{"formula": "InAsS3", "case": "V_{S} (q = 0) center (next to 1 As and 2 In) in a sheet, 20-atom supercell", "xc": "LDA", "remark": "doubtful", "CBM depth below vacuum [eV]": 4.72}